Simulation summary

| formula | symmetry | theory | result |
|---|---|---|---|
| cubic InP(100)/orthorhombic OsP2(101) | - | r²SCAN+rVV10 with HSE06 band edges | valence band offset ΔEv (positive if lower in the substrate) -0.305 eV; conduction band offset ΔEc (positive if lower in the substrate) -0.300 eV |
| orthorhombic ScMn2SiC | Cmcm | r²SCAN | shear modulus μ 86 GPa; E 218 GPa |